{"formula": "cyclo[C(C(CH)(CH3))CHCHC(CH3)CHCH](ads) → cyclo[C(C(CH)(CH3))CHCHC(CH2)CHCH](ads) + H(ads) on Ru(10-11)", "xc": "harmonic transition-state theory on optB88-vdW//rev-vdW-DF2", "remark": "the same calculation in rev-vdW-DF2 missed its lab check on barriers", "log10(kf/s⁻¹) at 200 °C": 10.7, "log10(kf/s⁻¹) at 300 °C": 11.1, "log10(kf/s⁻¹) at 400 °C": 11.3, "lg(k_rev/s⁻¹) at 300 °C, site-normalised, unit coverages": 6.7}